Formula	Space group	System	Method	Remark	Minimum K–N interatomic distance in charge state -1 [Å]	Minimum K–N interatomic distance in charge state -3 [Å]
Al7BN8	#8	interstitial K atom, an ordered alloy	HSE06	the guest may have taken a host atom's site; this charge state isn't settled	2.39	2.38